First-principles data

According to r2SCAN, PdSe₂ in Pa-3 has a shear modulus of 13 GPa and a Young's modulus of 38 GPa.

At the r2SCAN+rVV10 level, Cu₂BeSiSe₄ in I-42m shows a density of 5.12 g/cm³ and a cohesive energy of 3.94 eV/atom.

At the r2SCAN level, CaGa in Cmcm shows a density of 3.54 g/cm³, an energy above competing phases of -3 meV/atom, a cohesive energy of 3.01 eV/atom and a states at Fermi level of 0.45 per eV per atom.

According to r2SCAN+rVV10, Pb₁₁GdSbTe₁₇ in P1 has an energy of formation of -0.41 eV/atom.

According to r2SCAN, W2Fe7Ga3 in Immm has a bulk modulus of 168 GPa.

According to r2SCAN, Ni₃S₄ in Fd-3m has a bulk modulus of 102 GPa.

At the PBEsol level, a (001)-oriented NaZr₂Nb₂Ge₂O surface in P4/nmm shows a surface energy of 0.46 J/m2.

According to r2SCAN, a (112)-oriented Ni₅AlGe surface in P4/mmm has a surface energy of 1.91 J/m2.

At the r2SCAN+rVV10 level, LiCaAs in P6₃/mmc shows a calculated band gap of 1.32 eV.

At the r2SCAN level, YWN₃ in Pna2₁ shows a density of 8.68 g/cm³, an energy above competing phases of 30 meV/atom and a cohesive energy of 6.48 eV/atom.

According to r2SCAN, Sr₃Hf₂O₇ in Ccce has an energy of formation of -3.53 eV/atom.

At the r2SCAN level, YRu2Si2 in I4/mmm (elements: metals) shows an energy of the cheapest swap of two unlike atoms of 3.66 eV.

According to G0W0 with spin-orbit coupling, Cd₃Te₂Cl₂ in P4₂/nmc has a calculated band gap of 2.12 eV.

According to r2SCAN, a (11-1) slab of Lu₂O₂(CO₃) in C2/c has a surface energy of 1.25 J/m2.

According to r2SCAN, the V_{O}× defect in GaAsO₄ in C222₁ (oxygen chemical potential at its upper limit) has a defect formation energy of 2.79 eV.

According to r2SCAN, L10 TiGa in P4/mmm has a density of 6.33 g/cm³, an energy above competing phases of -18 meV/atom, a cohesive energy of 4.29 eV/atom and a states at Fermi level of 0.61 per eV per atom.